Computed values

PbEuMg (Pnma, orthorhombic)
functional: PBE+U
lattice parameter a: 8.193 Å
b-axis lattice constant: 4.974 Å
cell parameter along the c axis: 8.946 Å

Hf1 Nb1 O8 V1 Zr1 (I-4, no. 82), pressure: 6 GPa
functional: r2SCAN
lattice parameter a: 4.958 Å
cell parameter along the c axis: 10.23 Å
density: 7.152 g cm⁻³
average nearest-neighbour interatomic distance: 1.948 Å
d<sub>min</sub>(O–first shell): 1.888 Å
distance from oxygen to the furthest atom in its first coordination sphere: 2.247 Å

Ti<sub>2</sub>NbMoO<sub>8</sub> (C2/m, monoclinic)
functional: PBEsol
lattice parameter a: 9.443 Å
b-axis lattice constant: 5.851 Å
cell parameter along the c axis: 4.722 Å
density: 5.253 g cm⁻³
average nearest-neighbour interatomic distance: 1.972 Å
conventional unit cell angle β: 91.40 °

aurous chloride (P6<sub>3</sub>/mmc, hexagonal)
functional: PBE
remark: doubtful
lattice parameter a: 4.293 Å
cell parameter along the c axis: 7.715 Å